[r2SCAN (VASP)] GaAs (F-43m), Be on Ga's site at the coherent twin boundary on (111), a rotation twin, charge -1: Bader charge of Be at the site nearest the fault plane = 1.5 e, d_min(Be–As) at the site closest to the fault plane = 2.296 Å, Be off-site displacement (site nearest the fault plane) = 0.01 Å, QTAIM charge of Be at a site remote from the fault = 1.5 e, distance from Be to its nearest As neighbor in the bulk-like region far from the fault = 2.295 Å, off-site shift Δr(Be) at a site remote from the fault = 0.01 Å